First-principles data

* Y3Pd2In3 in P-62m: DFT-r2SCAN density of states within about 0.2 eV of the Fermi level 0.540 states/eV per atom
* Nb2Sn in I4/mmm: DFT (LDA) density of states within about 0.2 eV of the Fermi level 0.493 states/eV per atom, mean Fermi velocity 4.538 10⁵ m/s
* Ni4Au5 in I4/mmm, on the lattice of Pd4Au5: DFT-r2SCAN density of states within about 0.2 eV of the Fermi level 1.165 states/eV per atom, largest spin moment on one atom 0.728 μB
* PdCuAuIn in Pmmm, at 3 GPa: SCAN+rVV10 density of states within about 0.2 eV of the Fermi level 0.356 states/eV per atom, mean Fermi velocity 7.857 10⁵ m/s
* MgLa<sub>2</sub>NiIn in P4/mmm, applied [110]–[001] shear of +4.5%: PBEsol+SOC density of states within about 0.2 eV of the Fermi level 0.832 states/eV per atom, energy relative to the unstrained cell 3.778 meV/atom, shear stress 0.988 GPa
* Co2InAg3Au4 in Amm2: DFT-HSE06 (remark: not the ground state) density of states within about 0.2 eV of the Fermi level 0.299 states/eV per atom, spin polarisation near the Fermi level -18.01 %, largest spin moment on one atom 2.416 μB
* Pt<sub>2</sub>FeCo in Imm2: DFT-PBEsol density of states within about 0.2 eV of the Fermi level 0.993 states/eV per atom, mean Fermi velocity 2.631 10⁵ m/s, spin polarisation near the Fermi level -63.36 %, largest spin moment on one atom 2.932 μB
* MgCuNiIn in F-43m: r2SCAN-L density of states within about 0.2 eV of the Fermi level 0.379 states/eV per atom, mean Fermi velocity 8.646 10⁵ m/s
* OsRuFe2P4 in Pm: DFT (LDA) density of states within about 0.2 eV of the Fermi level 0.489 states/eV per atom, spin polarisation near the Fermi level -27.07 %, largest spin moment on one atom 0.210 μB
* Ge3Sn4 in P-3m1: DFT-PBEsol (remark: doubtful: the average over energy may be far from the value at the Fermi level itself, and can even change the other way) density of states within about 0.2 eV of the Fermi level 0.501 states/eV per atom
* UFeSn in P-62m: DFT-r2SCAN (remark: doubtful) density of states within about 0.2 eV of the Fermi level 1.186 states/eV per atom, spin polarisation near the Fermi level 79.64 %, largest spin moment on one atom 2.727 μB
* Pt<sub>4</sub>Ag<sub>3</sub>Sn in I4/mmm, -2.4% (110) biaxial strain: SG4 (remark: doubtful: the k-mesh, or the interpolation on it, may be too coarse) density of states within about 0.2 eV of the Fermi level 0.342 states/eV per atom
* CrPt<sub>4</sub>Au<sub>3</sub> in I4/mmm: BEEF-vdW density of states within about 0.2 eV of the Fermi level 0.694 states/eV per atom, spin polarisation near the Fermi level 25.33 %, largest spin moment on one atom 2.899 μB
* CoNi<sub>2</sub>Si<sub>2</sub> in I4/mmm, same cell size and shape as WNi<sub>2</sub>Si<sub>2</sub>: rSCAN density of states within about 0.2 eV of the Fermi level 0.444 states/eV per atom, spin polarisation near the Fermi level -12.98 %, largest spin moment on one atom 1.934 μB
* Ag<sub>6</sub>ZnGa in P4/mmm: PBEsol+D3(BJ) density of states within about 0.2 eV of the Fermi level 0.304 states/eV per atom
* Li<sub>2</sub>AuSb in F-43m, +1.5% strain applied along the [110] axis: LAK density of states within about 0.2 eV of the Fermi level 0.063 states/eV per atom, energy relative to the unstrained cell 0.394 meV/atom, uniaxial stress, positive in tension 0.484 GPa